With transition-state theory on PBEsol with r²SCAN+rVV10's prefactor, we obtain for a single Zr adatom at a type-A step edge (square microfacet) of Cu(111) (remark: the same calculation in r2SCAN+rVV10 missed its lab check on barriers; the adatom is metastable, as it's lower once it enters or rearranges the surface) a per-path rate constant for hopping along the foot of the step at 25 °C of 7.1e+08 s⁻¹, a per-path rate constant for hopping along the foot of the step at 100 °C of 3.6e+09 s⁻¹, a per-path rate constant for hopping along the foot of the step at 250 °C of 2.3e+10 s⁻¹ and a per-path rate constant for hopping along the foot of the step at 400 °C of 6.4e+10 s⁻¹.
Calculations on a lone Bi adatom on stepped Al(111) at the B step (triangular microfacet) with transition-state theory on PBEsol with r²SCAN+rVV10's prefactor (remark: the same calculation in r2SCAN+rVV10 missed its lab check on barriers) yield a per-path rate constant for hopping along the foot of the step at 25 °C of 270 s⁻¹, a per-path rate constant for hopping along the foot of the step at 100 °C of 23000 s⁻¹, a per-path rate constant for hopping along the foot of the step at 250 °C of 3.5e+06 s⁻¹ and a per-path rate constant for hopping along the foot of the step at 400 °C of 5.7e+07 s⁻¹.